Calculations on 4H-SiC (P63mc) doped with beryllium to 1.3×10²¹ cm⁻³ (2.78% of the carbon sites) (periodic neutral impurity centers of 3m symmetry, pseudo-cubic site with a first shell of 4 Si, pristine r2SCAN lattice vectors, non-SOC calculation) with HSE06 on r2SCAN geometries (remark: not checked against measurements) yield a theoretical band gap of the pristine host of 3.137 eV.
Calculations on 3C-SiC (F-43m) with Pb on 1.56% of the Si sites (7.6×10²⁰ cm⁻³) (periodic array of neutral dopants, at the undoped r2SCAN lattice, no spin-orbit coupling) with DFT (r2SCAN) (remark: not checked against measurements) yield a theoretical band gap of the pristine host of 1.720 eV and a theoretical gap between occupied and unoccupied bands of the doped supercell at the sampled k-points of 1.711 eV.
With TASK on r2SCAN geometries, we obtain for c-SrTiO3:Mo (Pm-3m) with Mo_Ti on 6.25% of Ti sites, 1.0×10²¹ cm⁻³ (periodic array of neutral dopants, at the undoped r2SCAN lattice, site symmetry m-3m, no spin-orbit coupling) (remark: not checked against measurements) a theoretical band gap of the pristine host of 2.707 eV.
With HSE06 on r2SCAN geometries, we obtain for c-SrTiO3:F (Pm-3m) with F_O on 2.08% of O sites, 1.0×10²¹ cm⁻³ (neutral dopants arranged periodically, fixed undoped r2SCAN cell, without spin-orbit interaction) (remark: not checked against measurements) a theoretical band gap of the pristine host of 3.306 eV.
Calculations on MgZnO2 (Pmc21) with Si on 3.12% of the Mg sites (6.6×10²⁰ cm⁻³) (ordered alloy, periodic array of neutral dopants, at the undoped r2SCAN lattice, no spin-orbit coupling) with TASK on r2SCAN geometries (remark: not checked against measurements) yield a theoretical band gap of the pristine host of 3.782 eV.
With DFT (r2SCAN), we obtain for c-BN:C (F-43m) with C_N on 1.56% of N sites, 1.3×10²¹ cm⁻³ (ordered neutral dopants, r2SCAN lattice parameters of the pristine host, site symmetry 3m, spin-orbit coupling neglected) (remark: not checked against measurements) a theoretical band gap of the pristine host of 4.991 eV.
Calculations on germanium-doped AlP (F-43m) with a dopant concentration of 7.6×10²⁰ atoms/cm³ (3.12% of the aluminum replaced) (neutral dopants arranged periodically, fixed undoped r2SCAN cell, without spin-orbit interaction) with HSE06 on r2SCAN geometries (remark: not checked against measurements) yield a theoretical band gap of the pristine host of 2.285 eV.
Calculations on 2H-MoTe2 (P63/mmc) with Re on 3.12% of the Mo sites (4.1×10²⁰ cm⁻³) (bulk layered crystal, periodic array of neutral dopants, at the undoped r2SCAN+rVV10 lattice, site symmetry mm2, no spin-orbit coupling) with LAK on r2SCAN+rVV10 geometries (remark: not checked against measurements) yield a theoretical band gap of the pristine host of 0.942 eV.
Calculations on the F-43m phase of BP with Ge-for-B substitution at 6.25% of the B positions (doping level 2.7×10²¹ cm⁻³) (neutral dopants arranged periodically, fixed undoped r2SCAN cell, without spin-orbit interaction) with DFT (r2SCAN) (remark: not checked against measurements) yield a theoretical band gap of the pristine host of 1.412 eV.
With LAK on r2SCAN geometries, we obtain for the F-43m phase of GaAs with Pb-for-Ga substitution at 6.25% of the Ga positions (doping level 1.4×10²¹ cm⁻³) (neutral dopants arranged periodically, fixed undoped r2SCAN cell, without spin-orbit interaction) (remark: not checked against measurements) a theoretical band gap of the pristine host of 1.404 eV.
With r2SCAN on r2SCAN+rVV10 geometries, we obtain for 2H-phase MoS2 (P63/mmc) with 4.17% Os-for-Mo substitution (dopant concentration 7.7×10²⁰ cm⁻³) (bulk layered crystal, periodic neutral dopants, undoped r2SCAN+rVV10 lattice, site symmetry mm2, no SOC) (remark: not checked against measurements) a theoretical band gap of the pristine host of 1.030 eV.
Calculations on anatase-phase TiO2 (space group I41/amd) with 6.25% of the Ti atoms replaced by W (1.8×10²¹ cm⁻³) (neutral dopants arranged periodically, fixed undoped r2SCAN cell, without spin-orbit interaction) with LAK on r2SCAN geometries (remark: not checked against measurements) yield a theoretical band gap of the pristine host of 2.740 eV.
With TASK on r2SCAN geometries, we obtain for InN:S (P63mc, [S] = 2.0×10²¹ cm⁻³, 6.25% of N sites) (neutral dopants arranged periodically, fixed undoped r2SCAN cell, without spin-orbit interaction) (remark: not checked against measurements) a theoretical band gap of the pristine host of 0.585 eV.
Calculations on the F-43m phase of InAs with Sn-for-As substitution at 6.25% of the As positions (doping level 1.1×10²¹ cm⁻³) (periodic impurity array (q = 0), undoped r2SCAN+rVV10 latt. params., w/o SOC) with LAK on r2SCAN geometries (remark: not checked against measurements) yield a theoretical band gap of the pristine host of 0.589 eV.
Calculations on 2H-phase WSe2 (P63/mmc) with 4.17% Mn-for-W substitution (dopant concentration 6.7×10²⁰ cm⁻³) (bulk layered crystal, periodic neutral dopants, undoped r2SCAN+rVV10 lattice, site symmetry mm2, no SOC) with r2SCAN on r2SCAN+rVV10 geometries (remark: not checked against measurements) yield a theoretical band gap of the pristine host of 1.136 eV.
Calculations on β-Ga2O3 (C2/m) with As on 8.33% of the Ga sites (3.2×10²¹ cm⁻³) (periodic array of neutral dopants, site beside 6 O, at the undoped r2SCAN lattice, site symmetry m, no spin-orbit coupling) with HSE06 on r2SCAN geometries (remark: not checked against measurements) yield a theoretical band gap of the pristine host of 4.151 eV and a theoretical gap between occupied and unoccupied bands of the doped supercell at the sampled k-points of 2.665 eV.